Calculated properties

Formula; Case; Theory; Remark; O 1s XPS binding energy shift (initial-state approximation) referenced to the mean of all O sites in the defect-free film [eV]; Initial-state oxygen 1s core-electron binding energy minus that of the same atom without the defect [eV]
amorphous phase of InGaZnO4 (3 K/ps quench); "O atom (bonded to 1 In, 1 Ga and 2 Zn; 3.16 Å from the defect) at interstitial H (charge -1; as a hydroxyl; nearest metals Ga at 2.6 Å, Ga at 2.6 Å, Zn at 3.1 Å, Zn at 3.1 Å and Zn at 3.2 Å)"; r2SCAN meta-GGA; "not checked against measurements; a learned potential made the glass; metals trap two of the electrons, and in HSE06 such forms are almost never as stable as charge +1; includes a lasting rearrangement of the glass; without the cell's charged background, about 0.2 eV higher per unit of positive charge; with the core hole its sign may differ"; 0.42; 0.40